Computed values

compound & symmetry & theory & remark & formation energy from the elements [eV/atom] \\
\hline
In2AlP2As & Imm2 & r2SCAN & doubtful: it includes the strain energy of another functional's geometry & -0.5 \\